Sr2AlNbO6 (Fm-3m), In substituting for Sr, 1 in 8 / r2SCAN+D3(BJ) / total spin moment ms of the cell 1 Bohr magnetons / largest local magnetic moment (spin contribution) 0.470 Bohr magnetons
Mg3Zn3Se4Te2 (P3m1) / DFT-LDA / computed maximum bandgap in the neighbourhood of the Fermi energy 0.780 eV / computed E_gap (HOMO-LUMO) 0.780 eV